DFT results

Ba$_3$Rh$_2$O$_9$ (R$\bar{3}$c), at 600 K by DFT-r2SCAN -> phonon frequency below which 50% of the heat is carried 46 1/cm, phonon frequency below which 90% of the heat is carried 172 1/cm